Relaxed structures from a DFT study of interstitial C at the 1/2⟨111⟩ screw dislocation in Nb (Im-3m)

They can include metastable forms and reference structures, such as a clean host or a free molecule. Learned potentials proposed many of the starting structures, and made any amorphous part.

The defect in the perfect supercell (CNb216), relaxed in PBEsol with the first 24 atoms held:
217
Lattice="21.3781 0 -0.9448 12.0252 20.8283 0 0 0 8.5031" pbc="T T T"
Nb 8.017 9.257 0
Nb 20.042 16.2 0
Nb 10.689 9.257 0.945
Nb 14.698 11.571 0.945
Nb 18.706 13.886 0.945
Nb 9.353 6.943 1.89
Nb 25.387 11.571 1.89
Nb 21.378 13.886 1.89
Nb 8.017 9.257 2.834
Nb 20.042 16.2 2.834
Nb 10.689 9.257 3.779
Nb 14.698 11.571 3.779
Nb 18.706 13.886 3.779
Nb 9.353 6.943 4.724
Nb 25.387 11.571 4.724
Nb 21.378 13.886 4.724
Nb 8.017 9.257 5.669
Nb 20.042 16.2 5.669
Nb 10.689 9.257 6.614
Nb 14.698 11.571 6.614
Nb 18.706 13.886 6.614
Nb 9.353 6.943 7.558
Nb 25.387 11.571 7.558
Nb 21.378 13.886 7.558
Nb 27.971 20.796 -0.07
Nb 8.018 0.001 -0.002
Nb 3.999 2.304 0.019
Nb 12.027 2.322 -0.008
Nb 8.015 4.622 -0.001
Nb 16.03 4.605 0.025
Nb 12.019 6.942 0.003
Nb 4.023 6.955 0.022
Nb 20.034 6.969 0.032
Nb 16.024 9.252 0.007
Nb 24.056 9.269 0.017
Nb 12.03 11.571 -0.003
Nb 20.036 11.576 0.007
Nb 16.036 13.888 -0.002
Nb 24.042 13.88 -0.008
Nb 28.033 16.147 -0.045
Nb 12.036 16.193 -0.021
Nb 16.038 18.518 -0.001
Nb 24.04 18.509 -0.012
Nb 20.017 2.273 0.089
Nb 30.569 20.536 0.694
Nb 10.69 0.009 0.94
Nb 6.679 2.306 0.948
Nb 14.685 2.312 0.927
Nb 10.684 4.628 0.941
Nb 14.688 6.934 0.948
Nb 6.683 11.561 0.938
Nb 10.696 13.873 0.932
Nb 26.718 13.874 0.926
Nb 14.711 16.205 0.937
Nb 22.706 16.199 0.938
Nb 10.712 18.42 0.873
Nb 18.709 18.515 0.945
Nb 26.693 18.483 0.907
Nb 2.694 4.64 0.976
Nb 18.706 4.652 0.974
Nb 6.687 6.94 0.951
Nb 22.727 6.971 0.98
Nb 18.693 9.266 0.957
Nb 22.711 11.576 0.953
Nb 14.678 20.821 0.971
Nb 13.358 0.001 1.875
Nb 21.297 0.049 1.886
C 19.376 1.157 1.885
Nb 1.351 2.33 1.917
Nb 9.352 2.315 1.888
Nb 17.455 2.266 1.885
Nb 5.357 4.625 1.9
Nb 13.355 4.628 1.888
Nb 21.434 4.724 1.904
Nb 17.358 6.948 1.899
Nb 5.35 9.258 1.899
Nb 13.357 9.258 1.89
Nb 21.37 9.278 1.911
Nb 9.359 11.564 1.883
Nb 17.364 11.572 1.89
Nb 13.373 13.886 1.883
Nb 9.351 16.158 1.852
Nb 17.375 16.198 1.885
Nb 25.367 16.193 1.865
Nb 29.343 18.418 1.868
Nb 13.375 18.504 1.875
Nb 21.378 18.519 1.886
Nb 17.369 20.823 1.892
Nb 8.024 0 2.832
Nb 4.016 2.312 2.843
Nb 12.032 2.319 2.826
Nb 8.021 4.624 2.835
Nb 16.024 4.639 2.843
Nb 12.021 6.945 2.837
Nb 16.022 9.257 2.84
Nb 12.031 11.571 2.834
Nb 20.036 11.579 2.84
Nb 8.025 13.864 2.811
Nb 16.039 13.885 2.833
Nb 24.045 13.884 2.825
Nb 12.039 16.195 2.821
Nb 28.048 16.172 2.795
Nb 16.043 18.516 2.832
Nb 24.041 18.517 2.82
Nb 28.047 20.811 2.798
Nb 4.029 6.949 2.856
Nb 20.046 6.984 2.867
Nb 24.056 9.268 2.852
Nb 20.208 2.607 3.077
Nb 18.735 0.042 3.682
Nb 14.722 2.321 3.746
Nb 10.692 18.491 3.743
Nb 26.705 18.502 3.742
Nb 2.689 0.002 3.79
Nb 10.696 0.008 3.772
Nb 6.686 2.306 3.78
Nb 10.689 4.628 3.776
Nb 2.705 4.658 3.811
Nb 18.687 4.722 3.844
Nb 6.691 6.943 3.785
Nb 14.686 6.938 3.784
Nb 22.742 6.995 3.82
Nb 18.7 9.269 3.79
Nb 6.684 11.566 3.77
Nb 22.712 11.581 3.785
Nb 10.703 13.876 3.765
Nb 26.718 13.873 3.76
Nb 14.709 16.209 3.773
Nb 22.709 16.202 3.772
Nb 18.715 18.515 3.78
Nb 13.376 0.009 4.699
Nb 9.357 2.313 4.722
Nb 17.379 2.336 4.728
Nb 5.359 4.633 4.733
Nb 13.36 4.625 4.721
Nb 17.361 6.949 4.74
Nb 5.353 9.262 4.731
Nb 13.359 9.254 4.726
Nb 21.38 9.289 4.747
Nb 9.36 11.566 4.716
Nb 17.365 11.571 4.727
Nb 13.371 13.89 4.715
Nb 9.364 16.174 4.687
Nb 17.377 16.201 4.719
Nb 25.374 16.187 4.7
Nb 13.368 18.538 4.692
Nb 21.383 18.52 4.723
Nb 29.378 18.471 4.667
Nb 17.373 20.821 4.726
Nb 1.427 2.347 4.785
Nb 21.429 4.718 4.806
Nb 8.019 13.866 5.644
Nb 12.037 16.213 5.644
Nb 28.049 16.172 5.631
Nb 32.055 18.508 5.61
Nb 28.07 20.809 5.611
Nb 0.018 0.019 5.672
Nb 8.022 0.002 5.667
Nb 4.02 2.316 5.684
Nb 12.031 2.32 5.661
Nb 8.019 4.623 5.669
Nb 16.032 4.624 5.688
Nb 12.018 6.943 5.672
Nb 4.034 6.963 5.691
Nb 20.047 6.983 5.713
Nb 16.027 9.253 5.679
Nb 24.059 9.274 5.692
Nb 12.03 11.573 5.668
Nb 20.037 11.579 5.676
Nb 16.036 13.888 5.666
Nb 24.044 13.881 5.657
Nb 16.04 18.515 5.664
Nb 24.052 18.514 5.653
Nb 20.056 2.343 5.76
Nb 30.72 20.799 6.513
Nb 2.67 0.002 6.63
Nb 10.696 0.006 6.604
Nb 6.679 2.309 6.618
Nb 14.704 2.313 6.59
Nb 10.685 4.629 6.609
Nb 6.689 6.944 6.621
Nb 14.688 6.937 6.618
Nb 22.726 6.97 6.647
Nb 18.7 9.261 6.626
Nb 6.683 11.563 6.603
Nb 22.712 11.58 6.624
Nb 10.696 13.882 6.599
Nb 26.715 13.867 6.588
Nb 14.709 16.205 6.606
Nb 22.707 16.199 6.605
Nb 18.714 18.515 6.614
Nb 26.696 18.487 6.567
Nb 22.708 2.333 6.664
Nb 18.722 4.635 6.665
Nb 2.703 4.655 6.654
Nb 13.354 -0.002 7.536
Nb 17.355 2.296 7.547
Nb 13.369 13.889 7.547
Nb 9.35 16.159 7.51
Nb 25.363 16.179 7.533
Nb 29.347 18.425 7.47
Nb 13.366 18.519 7.533
Nb 9.354 2.313 7.556
Nb 5.347 4.628 7.57
Nb 13.359 4.628 7.558
Nb 21.398 4.671 7.608
Nb 17.36 6.929 7.579
Nb 5.352 9.261 7.569
Nb 13.359 9.254 7.56
Nb 21.377 9.277 7.58
Nb 9.358 11.563 7.55
Nb 17.366 11.57 7.559
Nb 17.378 16.2 7.553
Nb 21.379 18.519 7.555
Nb 17.369 20.822 7.561
Nb 8.016 13.853 8.478
Nb 12.019 20.807 8.491
